Simulation summary

PBEsol+DMFT run on GaNi3 (space group I4/mmm) finished: largest lasting magnetic moment of any d shell in the paramagnetic regime = 0.214 Bohr magnetons, maximum equal-time d-shell moment = 1.020 Bohr magnetons, quasiparticle mass enhancement = 1.690
PBEsol+DMFT run on GaCo3Mg2 (space group R-3m) finished: largest lasting magnetic moment of any d shell in the paramagnetic regime = 0.715 Bohr magnetons, maximum equal-time d-shell moment = 1.507 Bohr magnetons, quasiparticle mass enhancement = 2.413
PBEsol+DMFT run on D023 Pd3Mn, (001)-plane biaxial strain: -4.5% finished: largest lasting magnetic moment of any d shell in the paramagnetic regime = 4.039 Bohr magnetons, maximum equal-time d-shell moment = 4.122 Bohr magnetons
PBEsol+DMFT run on PdCr2Te6 (space group P-31m), under uniaxial strain of +1% in the [11-20] direction finished: largest lasting magnetic moment of any d shell in the paramagnetic regime = 3.142 Bohr magnetons, maximum equal-time d-shell moment = 3.398 Bohr magnetons
PBEsol+DMFT run on Ga4Ni4Ru3FeMn4 (space group P-43m) finished: largest lasting magnetic moment of any d shell in the paramagnetic regime = 3.361 Bohr magnetons, maximum equal-time d-shell moment = 3.565 Bohr magnetons
PBEsol+DMFT run on Mo2WVSe5Te3 (space group Pm), at 3 GPa finished: largest lasting magnetic moment of any d shell in the paramagnetic regime = 0.358 Bohr magnetons, maximum equal-time d-shell moment = 1.872 Bohr magnetons, quasiparticle mass enhancement = 1.182
PBEsol+DMFT run on Cu2AgNi3 (space group P3m1) finished: largest lasting magnetic moment of any d shell in the paramagnetic regime = 0.346 Bohr magnetons, maximum equal-time d-shell moment = 1.020 Bohr magnetons, quasiparticle mass enhancement = 2.393
PBEsol+DMFT run on VNbRb2S4 (space group P-6m2) finished: largest lasting magnetic moment of any d shell in the paramagnetic regime = 0.265 Bohr magnetons, maximum equal-time d-shell moment = 1.909 Bohr magnetons
PBEsol+DMFT run on Co2NiCu2 (space group C2/m), -2% uniaxial strain along [010] finished: largest lasting magnetic moment of any d shell in the paramagnetic regime = 0.979 Bohr magnetons, maximum equal-time d-shell moment = 1.634 Bohr magnetons, quasiparticle mass enhancement = 2.556
PBEsol+DMFT run on VTaNb2Ge4Sb4 (space group I4mm) finished: largest lasting magnetic moment of any d shell in the paramagnetic regime = 0.260 Bohr magnetons, maximum equal-time d-shell moment = 1.900 Bohr magnetons, quasiparticle mass enhancement = 1.142
PBEsol+DMFT run on Co5Ge3 (space group Cmmm) finished: largest lasting magnetic moment of any d shell in the paramagnetic regime = 0.394 Bohr magnetons, maximum equal-time d-shell moment = 1.437 Bohr magnetons, quasiparticle mass enhancement = 1.608
PBEsol+DMFT run on Cu2Cr (space group I4/mmm), lattice parameters set to CrAu2 values finished: largest lasting magnetic moment of any d shell in the paramagnetic regime = 4.514 Bohr magnetons, maximum equal-time d-shell moment = 4.574 Bohr magnetons
PBEsol+DMFT run on Ag6NiCo (space group Cmmm) finished: largest lasting magnetic moment of any d shell in the paramagnetic regime = 1.768 Bohr magnetons, maximum equal-time d-shell moment = 1.923 Bohr magnetons
PBEsol+DMFT run on B27 titanium monosilicide, [010]–[001] shear strain: +1.5% finished: largest lasting magnetic moment of any d shell in the paramagnetic regime = 0.067 Bohr magnetons, maximum equal-time d-shell moment = 1.638 Bohr magnetons, quasiparticle mass enhancement = 1.138
PBEsol+DMFT run on MnK2Se2 (space group Ibam) (remark: not the ground state) finished: largest lasting magnetic moment of any d shell in the paramagnetic regime = 4.768 Bohr magnetons, maximum equal-time d-shell moment = 4.792 Bohr magnetons
PBEsol+DMFT run on PtNi6Au (space group P4/mmm), -2.25% biaxial strain in the (001) plane finished: largest lasting magnetic moment of any d shell in the paramagnetic regime = 0.347 Bohr magnetons, maximum equal-time d-shell moment = 1.046 Bohr magnetons, quasiparticle mass enhancement = 2.157
PBEsol+DMFT run on SnTiTe4 (space group Cmc21), lattice parameters set to HfSnTe4 values finished: largest lasting magnetic moment of any d shell in the paramagnetic regime = 0.114 Bohr magnetons, maximum equal-time d-shell moment = 1.586 Bohr magnetons
PBEsol+DMFT run on AlInIr4Mn2 (space group P4/mmm) finished: largest lasting magnetic moment of any d shell in the paramagnetic regime = 3.869 Bohr magnetons, maximum equal-time d-shell moment = 3.983 Bohr magnetons
PBEsol+DMFT run on MnRuSe2 (space group P-4m2) finished: largest lasting magnetic moment of any d shell in the paramagnetic regime = 2.630 Bohr magnetons, maximum equal-time d-shell moment = 3.098 Bohr magnetons
PBEsol+DMFT run on NbZrCAs (space group P63mc) finished: largest lasting magnetic moment of any d shell in the paramagnetic regime = 0.000 Bohr magnetons, maximum equal-time d-shell moment = 1.690 Bohr magnetons, quasiparticle mass enhancement = 1.049
PBEsol+DMFT run on Cr3GaC2 (space group P63/mmc), +0.5% uniaxial strain along [11-20] finished: largest lasting magnetic moment of any d shell in the paramagnetic regime = 0.537 Bohr magnetons, maximum equal-time d-shell moment = 1.983 Bohr magnetons, quasiparticle mass enhancement = 1.474
PBEsol+DMFT run on Al4Fe5Mn (space group P4/mmm) finished: largest lasting magnetic moment of any d shell in the paramagnetic regime = 1.849 Bohr magnetons, maximum equal-time d-shell moment = 2.568 Bohr magnetons
PBEsol+DMFT run on NiLi2Br5 (space group Cm) finished: largest lasting magnetic moment of any d shell in the paramagnetic regime = 0.407 Bohr magnetons, maximum equal-time d-shell moment = 1.214 Bohr magnetons, quasiparticle mass enhancement = 1.918
PBEsol+DMFT run on Zr2TiHfO2 (space group Pm), Pm chemical order, 62% hetero-pairs finished: largest lasting magnetic moment of any d shell in the paramagnetic regime = 0.058 Bohr magnetons, maximum equal-time d-shell moment = 1.512 Bohr magnetons, quasiparticle mass enhancement = 1.078